Simulation summary

formula, space group, functional, volume [Å³/atom]
Na2Pb5Sn, P4/mmm, r²SCAN+rVV10, 28.2